DFT results

AgP2 (silver phosphide) (P2_1/c), temperature: 600, bands: hse06, carriers: holes, doping: 19
functional: AMSET without the carriers' screening of phonons (r2SCAN's bands fitted to HSE06's, with spin-orbit coupling)
AMSET-predicted Seebeck coefficient α at n_h = 10¹⁹ cm⁻³ and T = 600 K: 325 uV/K
peak thermoelectric power factor (PF) for holes calculated with AMSET at 600 K: 32.6 μW/(cm K²)
(S²σ)_max for hole doping along the highest-PF axis (AMSET, T = 600 K): 40.2 μW/(cm K²)
p-type power factor anisotropy at 600 K (AMSET, best-axis peak over worst-axis value at the same doping): 2.1
peak p-type ZT at 600 K with an assumed lattice thermal conductivity: 1.09

Cs2NiO4 (cesium nickel oxide) (Pnma), temperature: 600, bands: hse06, carriers: holes, doping: 19
functional: AMSET without the carriers' screening of phonons (r2SCAN's bands fitted to HSE06's, with spin-orbit coupling)
AMSET-predicted Seebeck coefficient α at n_h = 10¹⁹ cm⁻³ and T = 600 K: 617 uV/K
peak thermoelectric power factor (PF) for holes calculated with AMSET at 600 K: 0.3 μW/(cm K²)
(S²σ)_max for hole doping along the highest-PF axis (AMSET, T = 600 K): 0.6 μW/(cm K²)
p-type power factor anisotropy at 600 K (AMSET, best-axis peak over worst-axis value at the same doping): 5.5
peak p-type ZT at 600 K with an assumed lattice thermal conductivity: 0.02

ordered Sb2Se2.5S0.5 (R3m), temperature: 600, bands: hse06, carriers: holes, doping: 19
functional: AMSET without the carriers' screening of phonons (r2SCAN's bands fitted to HSE06's, with spin-orbit coupling)
AMSET-predicted Seebeck coefficient α at n_h = 10¹⁹ cm⁻³ and T = 600 K: 307 uV/K
peak thermoelectric power factor (PF) for holes calculated with AMSET at 600 K: 10.4 μW/(cm K²)
(S²σ)_max for hole doping along the highest-PF axis (AMSET, T = 600 K): 11.7 μW/(cm K²)
p-type power factor anisotropy at 600 K (AMSET, best-axis peak over worst-axis value at the same doping): 1.5
peak p-type ZT at 600 K with an assumed lattice thermal conductivity: 0.38

Ga2Te5 (gallium telluride) (P4/nnc), temperature: 600, bands: hse06, carriers: holes, doping: 19
functional: AMSET without the carriers' screening of phonons (r2SCAN's bands fitted to HSE06's, with spin-orbit coupling)
AMSET-predicted Seebeck coefficient α at n_h = 10¹⁹ cm⁻³ and T = 600 K: 370 uV/K
peak thermoelectric power factor (PF) for holes calculated with AMSET at 600 K: 6.6 μW/(cm K²)
(S²σ)_max for hole doping along the highest-PF axis (AMSET, T = 600 K): 8.4 μW/(cm K²)
p-type power factor anisotropy at 600 K (AMSET, best-axis peak over worst-axis value at the same doping): 2.8
peak p-type ZT at 600 K with an assumed lattice thermal conductivity: 0.35

LiTl2ZnScTe4 (R3m), temperature: 600, bands: hse06, carriers: holes, doping: 19
functional: AMSET without the carriers' screening of phonons (r2SCAN's bands fitted to HSE06's, with spin-orbit coupling)
AMSET-predicted Seebeck coefficient α at n_h = 10¹⁹ cm⁻³ and T = 600 K: 213 uV/K
peak thermoelectric power factor (PF) for holes calculated with AMSET at 600 K: 3.3 μW/(cm K²)
(S²σ)_max for hole doping along the highest-PF axis (AMSET, T = 600 K): 4.8 μW/(cm K²)
p-type power factor anisotropy at 600 K (AMSET, best-axis peak over worst-axis value at the same doping): 1.9
peak p-type ZT at 600 K with an assumed lattice thermal conductivity: 0.17

MgZn3Sb4 (Pc), temperature: 600, bands: hse06, carriers: holes, doping: 19
functional: AMSET without the carriers' screening of phonons (r2SCAN's bands fitted to HSE06's, with spin-orbit coupling)
AMSET-predicted Seebeck coefficient α at n_h = 10¹⁹ cm⁻³ and T = 600 K: 292 uV/K
peak thermoelectric power factor (PF) for holes calculated with AMSET at 600 K: 25.8 μW/(cm K²)
(S²σ)_max for hole doping along the highest-PF axis (AMSET, T = 600 K): 33.2 μW/(cm K²)
p-type power factor anisotropy at 600 K (AMSET, best-axis peak over worst-axis value at the same doping): 1.8
peak p-type ZT at 600 K with an assumed lattice thermal conductivity: 0.79

ordered TlSe0.5S0.5 (Fmmm), temperature: 600, bands: hse06, carriers: holes, doping: 19
functional: AMSET without the carriers' screening of phonons (r2SCAN's bands fitted to HSE06's, with spin-orbit coupling)
AMSET-predicted Seebeck coefficient α at n_h = 10¹⁹ cm⁻³ and T = 600 K: 306 uV/K
peak thermoelectric power factor (PF) for holes calculated with AMSET at 600 K: 3.4 μW/(cm K²)
(S²σ)_max for hole doping along the highest-PF axis (AMSET, T = 600 K): 6.4 μW/(cm K²)
p-type power factor anisotropy at 600 K (AMSET, best-axis peak over worst-axis value at the same doping): 3.7
peak p-type ZT at 600 K with an assumed lattice thermal conductivity: 0.17

Cu2TiSe3 (copper titanium selenide) (Pmmn), temperature: 600, bands: hse06, carriers: holes, doping: 19
functional: AMSET without the carriers' screening of phonons (r2SCAN's bands fitted to HSE06's, with spin-orbit coupling)
AMSET-predicted Seebeck coefficient α at n_h = 10¹⁹ cm⁻³ and T = 600 K: 466 uV/K

Ru2ZnIn4Sn (P42/m), temperature: 600, bands: hse06, carriers: holes, doping: 19
functional: AMSET without the carriers' screening of phonons (r2SCAN's bands fitted to HSE06's, with spin-orbit coupling)
AMSET-predicted Seebeck coefficient α at n_h = 10¹⁹ cm⁻³ and T = 600 K: 386 uV/K
peak thermoelectric power factor (PF) for holes calculated with AMSET at 600 K: 37.8 μW/(cm K²)
(S²σ)_max for hole doping along the highest-PF axis (AMSET, T = 600 K): 49.2 μW/(cm K²)
p-type power factor anisotropy at 600 K (AMSET, best-axis peak over worst-axis value at the same doping): 1.5
peak p-type ZT at 600 K with an assumed lattice thermal conductivity: 1.26

MgTe9 (magnesium telluride) (C2), temperature: 600, bands: hse06, carriers: holes, doping: 19
functional: AMSET without the carriers' screening of phonons (r2SCAN's bands fitted to HSE06's, with spin-orbit coupling)
AMSET-predicted Seebeck coefficient α at n_h = 10¹⁹ cm⁻³ and T = 600 K: 318 uV/K
peak thermoelectric power factor (PF) for holes calculated with AMSET at 600 K: 6.2 μW/(cm K²)
(S²σ)_max for hole doping along the highest-PF axis (AMSET, T = 600 K): 7.7 μW/(cm K²)
p-type power factor anisotropy at 600 K (AMSET, best-axis peak over worst-axis value at the same doping): 2.2
peak p-type ZT at 600 K with an assumed lattice thermal conductivity: 0.32

CaPbSnTe3 (calcium lead tin telluride) (Imm2), temperature: 600, bands: hse06, carriers: holes, doping: 19
functional: AMSET without the carriers' screening of phonons (r2SCAN's bands fitted to HSE06's, with spin-orbit coupling)
AMSET-predicted Seebeck coefficient α at n_h = 10¹⁹ cm⁻³ and T = 600 K: 303 uV/K
peak thermoelectric power factor (PF) for holes calculated with AMSET at 600 K: 17.4 μW/(cm K²)
(S²σ)_max for hole doping along the highest-PF axis (AMSET, T = 600 K): 56.1 μW/(cm K²)
p-type power factor anisotropy at 600 K (AMSET, best-axis peak over worst-axis value at the same doping): 13.8
peak p-type ZT at 600 K with an assumed lattice thermal conductivity: 0.53

chalcopyrite MgSnSb2, temperature: 600, bands: hse06, carriers: holes, doping: 19
functional: AMSET without the carriers' screening of phonons (r2SCAN's bands fitted to HSE06's, with spin-orbit coupling)
AMSET-predicted Seebeck coefficient α at n_h = 10¹⁹ cm⁻³ and T = 600 K: 339 uV/K
peak thermoelectric power factor (PF) for holes calculated with AMSET at 600 K: 26.9 μW/(cm K²)
(S²σ)_max for hole doping along the highest-PF axis (AMSET, T = 600 K): 27.0 μW/(cm K²)
p-type power factor anisotropy at 600 K (AMSET, best-axis peak over worst-axis value at the same doping): 1.0
peak p-type ZT at 600 K with an assumed lattice thermal conductivity: 0.92

BiIrS (P213), temperature: 600, bands: hse06, carriers: holes, doping: 19
functional: AMSET without the carriers' screening of phonons (r2SCAN's bands fitted to HSE06's, with spin-orbit coupling)
AMSET-predicted Seebeck coefficient α at n_h = 10¹⁹ cm⁻³ and T = 600 K: 412 uV/K
peak thermoelectric power factor (PF) for holes calculated with AMSET at 600 K: 55.0 μW/(cm K²)
(S²σ)_max for hole doping along the highest-PF axis (AMSET, T = 600 K): 55.0 μW/(cm K²)
p-type power factor anisotropy at 600 K (AMSET, best-axis peak over worst-axis value at the same doping): 1.0
peak p-type ZT at 600 K with an assumed lattice thermal conductivity: 1.63

GeWO4 (P213), temperature: 600, bands: hse06, carriers: holes, doping: 19
functional: AMSET without the carriers' screening of phonons (r2SCAN's bands fitted to HSE06's, with spin-orbit coupling)
AMSET-predicted Seebeck coefficient α at n_h = 10¹⁹ cm⁻³ and T = 600 K: 578 uV/K
peak thermoelectric power factor (PF) for holes calculated with AMSET at 600 K: 1.3 μW/(cm K²)
(S²σ)_max for hole doping along the highest-PF axis (AMSET, T = 600 K): 1.3 μW/(cm K²)
p-type power factor anisotropy at 600 K (AMSET, best-axis peak over worst-axis value at the same doping): 1.0
peak p-type ZT at 600 K with an assumed lattice thermal conductivity: 0.07

NaInSb2 (sodium indium antimonide) (P-42_1m), temperature: 600, bands: hse06, carriers: holes, doping: 19
functional: AMSET without the carriers' screening of phonons (r2SCAN's bands fitted to HSE06's, with spin-orbit coupling)
AMSET-predicted Seebeck coefficient α at n_h = 10¹⁹ cm⁻³ and T = 600 K: 308 uV/K
peak thermoelectric power factor (PF) for holes calculated with AMSET at 600 K: 20.0 μW/(cm K²)
(S²σ)_max for hole doping along the highest-PF axis (AMSET, T = 600 K): 21.6 μW/(cm K²)
p-type power factor anisotropy at 600 K (AMSET, best-axis peak over worst-axis value at the same doping): 1.3
peak p-type ZT at 600 K with an assumed lattice thermal conductivity: 0.83

TlPb4LaSe6 (I41/amd), temperature: 600, bands: hse06, carriers: holes, doping: 19
functional: AMSET without the carriers' screening of phonons (r2SCAN's bands fitted to HSE06's, with spin-orbit coupling)
AMSET-predicted Seebeck coefficient α at n_h = 10¹⁹ cm⁻³ and T = 600 K: 229 uV/K
peak thermoelectric power factor (PF) for holes calculated with AMSET at 600 K: 8.0 μW/(cm K²)
(S²σ)_max for hole doping along the highest-PF axis (AMSET, T = 600 K): 11.9 μW/(cm K²)
p-type power factor anisotropy at 600 K (AMSET, best-axis peak over worst-axis value at the same doping): 187.2
peak p-type ZT at 600 K with an assumed lattice thermal conductivity: 0.23